[TM] MgZn5S5Te (P3m1), neutral S-on-Te antisite, 48-atom cell, from the pure elements (remark: doubtful: it includes the strain energy of another functional's geometry): energy of formation = -1.11 eV
[DFT-HSE06] MgMoRh2 (P4/mmm), neutral vacancy on the Rh sublattice, 32-atom cell, μi = μi(pure element) (remark: doubtful: it includes the strain energy of another functional's geometry): energy of formation = 2.84 eV